PBEsol run on PdSe2 [Pa-3, cubic], (0 0 1) face, 6.2 Å film finished: surface energy = 0.33 J/m2
r2SCAN+D3(BJ)-ATM run on CuZr2 [C2/m], (110) surface, 6.0 Å film (remark: doubtful: it includes the strain energy of another functional's geometry) finished: surface energy = 2.01 J/m2
PBE run on Na2ClF [P4/mmm], (110) surface, 10.6 Å film finished: surface energy = 0.03 J/m2
PET-MAD-S 1.6 (machine-learned potential) run on Ru2Al3 [I4/mmm, tetragonal], (0 0 1) face, 21.5 Å film finished: surface energy = 1.46 J/m2
BLYP run on LuYO3 [P3m1, trigonal], (11-20) face, 3.6 Å film (remark: doubtful: it includes the strain energy of another functional's geometry) finished: surface energy = 1.09 J/m2
r²SCAN run on ferroelectric NaNO2, (0 1 0) face, 13.6 Å film finished: surface energy = 0.45 J/m2
PW91 run on AlBN2 [P3m1, trigonal], (11-20) face, 7.2 Å film (remark: doubtful: it includes the strain energy of another functional's geometry) finished: surface energy = 1.24 J/m2
rigid-ion Morse (force field) run on α-PbO2-type SnO2, (0 1 0) face, 11.7 Å film finished: surface energy = 1.94 J/m2
vdW-DF-cx run on zinc-blende GaBi, (1 1 0) face, 4.5 Å film finished: surface energy = 0.42 J/m2
PBE run on Ta5As4 [I4/m, tetragonal], (1 1 0) face, 6.9 Å film (remark: doubtful: it includes the strain energy of another functional's geometry) finished: surface energy = 1.00 J/m2
PBE run on KGdOSe [R3m, rhombohedral], (11-20) face, 5.8 Å film finished: surface energy = 0.36 J/m2
LDA run on B2 CoFe, (1 1 0) face, 6.0 Å film (remark: doubtful: it includes the strain energy of another functional's geometry) finished: surface energy = 3.41 J/m2
MACE-MPA-0+D3(BJ) (machine-learned potential) run on β-Si3N4 [P63/m], (0001) surface, 5.9 Å film finished: surface energy = 3.00 J/m2; vs expt.: Si3N4 (phase not stated): mean surface energy 1.8 J/m² (powder, clean, not oxidised)
PW91 run on L12 AuCu3, (1 1 1) face, 8.6 Å film (remark: doubtful: it includes the strain energy of another functional's geometry) finished: surface energy = 1.02 J/m2
r²SCAN run on In3AlGaN2As3 [Cm, monoclinic], (0 1 0) face, 7.8 Å film (remark: doubtful: it includes the strain energy of another functional's geometry) finished: surface energy = 0.51 J/m2
PET-OMat-S (machine-learned potential) run on hexagonal La2O3, (0001) face, 6.0 Å film finished: surface energy = 0.65 J/m2
PET-OMat-S (machine-learned potential) run on HfMoSi [Pnma], (010) surface, 5.2 Å film finished: surface energy = 2.56 J/m2
r2SCAN+rVV10 run on Mo [Im-3m], (001) surface, 6.3 Å film (remark: doubtful: it includes the strain energy of another functional's geometry) finished: surface energy = 3.79 J/m2; vs expt.: Mo (bcc, Im-3m): mean surface energy 2.2 J/m²
PBE run on orthorhombic PtSi [Pnma], (001) surface, 11.9 Å film (remark: doubtful: it includes the strain energy of another functional's geometry) finished: surface energy = 1.58 J/m2
r2SCAN+rVV10 run on HfTiO4 [C2/m, monoclinic], (1 0 0) face, 10.3 Å film finished: surface energy = 1.27 J/m2
PBE run on GeSiO4 [P21, monoclinic], (1 0 0) face, 8.8 Å film finished: surface energy = 0.86 J/m2
r²SCAN run on MoReS2Te2 [Imm2], (110) surface, 10.2 Å film (remark: doubtful: it includes the strain energy of another functional's geometry) finished: surface energy = 0.45 J/m2
PET-OMat-S (machine-learned potential) run on Ir2Ni [P-3m1, trigonal], (0001) face, 6.4 Å film finished: surface energy = 1.99 J/m2
PBE run on PbGe [F-43m, cubic], (1 1 0) face, 9.1 Å film finished: surface energy = 0.50 J/m2
SCAN run on rutile GeO2 [P42/mnm, tetragonal], (0 0 1) face, 8.7 Å film (remark: doubtful: it includes the strain energy of another functional's geometry) finished: surface energy = 2.36 J/m2
PBE+D3(BJ) run on MgCdSSe [P3m1], (11-20) surface, 8.3 Å film finished: surface energy = 0.59 J/m2
AM05 run on AgAuPdSn [Pmn21, orthorhombic], (1 0 0) face, 4.7 Å film (remark: doubtful: it includes the strain energy of another functional's geometry) finished: surface energy = 0.97 J/m2
PBEsol run on Sc2InN3 [P-3m1, trigonal], (10-10) face, 11.2 Å film finished: surface energy = 2.92 J/m2
r²SCAN run on hcp La, (0001) face, 6.0 Å film finished: surface energy = 0.67 J/m2
PBEsol run on Pt2Mo-type VNi2 [Immm], (010) surface, 7.0 Å film finished: surface energy = 3.22 J/m2
PET-OMat-S (machine-learned potential) run on MnFeAl2Sn2 [P-4m2], (001) surface, 12.0 Å film finished: surface energy = 0.71 J/m2
r²SCAN run on Ag2S [Cmcm], (100) surface, 7.0 Å film (remark: doubtful: it includes the strain energy of another functional's geometry) finished: surface energy = 0.45 J/m2